Computed values

crystal & case & theory & remark & result \\
\hline
Hf-alloyed SrTiO₃ perovskite with 1 Hf on the Ti sublattice per 4 formula units & (110) film coherently strained to SrRuO₃, space group P1, pseudocubic axes with a ≤ b & DFT-PBEsol & not checked against measurements; for one orientation of the dopants; omits the quantum motion that keeps real SrTiO3 non-polar; includes local shifts around the defects & mean Ti polar displacement along the a axis 0.057 Å; average polar displacement of Ti along b 0.053 Å; c component of the average Ti polar displacement 0.056 Å \\
amorphous InGaZnO_x (In/Ga/Zn molar ratio 2/1/1) & In atom (bonded to 5 O and 1 H; to 6 O without the defect; 2.18 Å from the defect) at an O vacancy holding one H (charge +1; as H on metal; the missing O was bonded to 3 In and 1 Zn; nearest metals In at 1.9 Å, In at 2.2 Å, In at 2.3 Å, Ga at 3.5 Å and Zn at 3.5 Å) & HSE06 on r2SCAN geometries & such values missed their lab check, which had only other elements; a learned potential made the glass; includes a lasting rearrangement of the glass & ¹¹⁵In quadrupolar coupling constant C_Q 123 MHz \\
SiO₂ on Si₀.₇₅Ge₀.₂₅(110) pseudomorphic to Si & Si dangling bond (backed by three Si, a centre of the Pb family) near the interface, 0.9 Å into the Si0.75Ge0.25 from interface 1, total charge +1, reaction: Si-H + H on an anion → bare Si + H2 & r2SCAN + harmonic transition-state theory & one path at one site in one model; only H's modes are counted; no tunnelling; the same calculation in HSE06 missed its lab check & factor by which the forward reaction is faster with hydrogen than with deuterium at 125 °C 4.6; factor by which the forward reaction is faster with hydrogen than with deuterium at 400 °C 2.7; kinetic isotope effect on the reverse rate constant, kH/kD, at 125 °C 2.1; kinetic isotope effect on the reverse rate constant, kH/kD, at 400 °C 2.0 \\
amorphous-phase In₂O₃ & O atom (bonded to 4 In; 3.22 Å from the defect) at interstitial H (charge -1; as H on metal; nearest metals In at 1.8 Å, In at 2.0 Å, In at 2.8 Å, In at 3.2 Å and In at 3.3 Å) & LAK on r2SCAN geometries & such values missed their lab check; a learned potential made the glass; usually not the lowest form at this charge & ¹⁷O quadrupole coupling C_Q (eQV_zz/h) 1.66 MHz \\
indium–lead neutral-atom pair in isolation & lowest state identified, atoms colliding head-on, vs. initial relative kinetic energy & scalar-relativistic ωB97M-V & not checked against measurements & turning-point distance for a collision energy of 300 eV 1.034 Å; turning-point distance for a collision energy of 1000 eV 0.773 Å; turning-point distance for a collision energy of 3000 eV 0.568 Å \\
borophosphosilicate glass with three B and two P to 14 Si (modelled as Si28B6P4O75) & one NO molecule, at one cell's lowest site, centred 3 Å from the nearest atom of the undisturbed glass, closest contact O to O 2.86 Å, at rest & r2SCAN+rVV10 & the glass is a bond-switching model; the search can miss sites where the gas takes an electron or reacts & molecular Bader charge -0.02 e; retained fraction of the free molecule's spin moment, m/m_free 0.97; molecular bond length 1.164 Å; maximum atomic displacement of the glass 0.05 Å; strain energy stored in the glass 0.01 eV \\
hexafluoroacetylacetone (enol) adsorbed on dried amorphous SiO2, with strained, exposed Si and 1.4 free OH per nm² & coverage 0.69 per nm², reacted: split into C5HO2F6 (on Si) and H (on O), 1 O-H bond opened & ωB97M-V//r2SCAN+rVV10 & the same calculation in r2SCAN+rVV10 missed its lab check; one small patch, and a learned potential made the glass; the surface is metastable, as it has a lower form; other products may be lower & energy of reactive adsorption from the gas phase, negative for exothermic adsorption -2.71 eV \\
reaction C2* → 2 C* on Al-terminated θ-CuAl2(001) & - & optB88-vdW//rev-vdW-DF2 & not checked against measurements & reaction energy with each species adsorbed separately 0.17 eV \\